Computed values

hydroxylated w-ZnO(0001) with a bridging OH coverage of 5.6 nm⁻², surface Zn atom (bonded to 4 O; 1.3 Å below the adsorbate-free surface's top heavy atom; one of 3 alike) beside the adsorbed product of the step O-ZnEt* + O3 → O-Zn(CH2CH2-OOOH)* (earlier: ZnEt2 binds at O-H and loses Et as C2H6), coverage 0.92 per nm² by HSE06 ΔSCF on r2SCAN+rVV10 geometries (remark: its lab check passed, but had no case like this; the slab has an unscreened polarization field; the slab's own field lowers the top's lines by roughly 0.2 eV against the substrate's; its calibration, in a metal, may not carry over; the product may have lower forms) → core-level Zn 2p3/2 binding energy (from the vacuum level of the adsorbate-free surface, calibrated to one measured line) 1024.44 eV
non-crystalline InGaZnO4 carrying 6.9 OH per nm² of surface, surface Zn atom (bonded to 3 O, and to N of the adsorbate; 1.0 Å below the adsorbate-free surface's top heavy atom) beside intact adsorbed SiMe2(NMe2)2, coverage 0.86 per nm² by HSE06 ΔSCF on r2SCAN+rVV10 geometries (remark: its lab check passed, but had no case like this; one small patch, and a learned potential made the glass; the surface is metastable, as it has a lower form; its calibration, in a metal, may not carry over; a bond of the surface opens) → core-level Zn 2p3/2 binding energy (from the vacuum level of the adsorbate-free surface, calibrated to one measured line) 1025.93 eV
bare Cu(111), Zn atom (in ClZn; bonded to Cl, and to 3 Cu of the surface) of reacted ZnCl2 (split into ClZn (on Cu) and Cl (on Cu)), coverage 1.14 per nm² by r2SCAN ΔSCF on r2SCAN+rVV10 geometries (remark: its lab check passed, but had no case like this; its calibration, in a metal, may not carry over; other products may be lower) → core-level Zn 2p3/2 binding energy (from the Fermi level, calibrated to one measured line) 1021.40 eV
pristine Al(111), Zn atom (bonded to 2 C, and to 2 Al of the surface) of intact adsorbed ZnEt2, coverage 0.91 per nm² by PBEsol ΔSCF on r2SCAN+rVV10 geometries (remark: its lab check passed, but had no case like this; its calibration, in a metal, may not carry over; at best metastable, as a reacted form is lower) → core-level Zn 2p3/2 binding energy (from the Fermi level, calibrated to one measured line) 1021.31 eV
a-Al2O3/ZnO(11-20) heterostructure, mean line of the regular Zn atoms inside the ZnO in a stack by HSE06 ΔSCF (remark: one small model of the interface) → core-level Zn 2p3/2 binding energy (from the valence band maximum of ZnO, calibrated to one measured line) 1019.08 eV
clean (110)-oriented NiAl surface, Zn atom (in CH3Zn; bonded to C, and to 2 Ni and Al of the surface) of reacted ZnMe2 (split into CH3Zn (on Al and Ni) and CH3 (on Al and Ni)), coverage 1.08 per nm² by r2SCAN ΔSCF on r2SCAN+rVV10 geometries (remark: its lab check passed, but had no case like this; its calibration, in a metal, may not carry over; other products may be lower) → core-level Zn 2p3/2 binding energy (from the Fermi level, calibrated to one measured line) 1021.29 eV
zinc-blende ZnS(110), with one H2S for each top Zn, a third of them split into SH and H, surface Zn atom (bonded to 4 S; 3.9 Å below the surface's top heavy atom; one of 3 alike) by PBEsol ΔSCF on r2SCAN+rVV10 geometries (remark: its lab check passed, but had no case like this; the surface is metastable, as it has a lower form; its calibration, in a metal, may not carry over) → core-level Zn 2p3/2 binding energy (from the vacuum level, calibrated to one measured line) 1026.40 eV
pristine Ru(0001), Zn atom (in CH3Zn; bonded to C, and to 3 Ru of the surface) of reacted ZnMe2 (split into CH3Zn (on Ru) and CH3 (on Ru)), coverage 0.99 per nm² by RPBE ΔSCF on r2SCAN+rVV10 geometries (remark: its lab check passed, but had no case like this; its calibration, in a metal, may not carry over; other products may be lower) → core-level Zn 2p3/2 binding energy (from the Fermi level, calibrated to one measured line) 1020.89 eV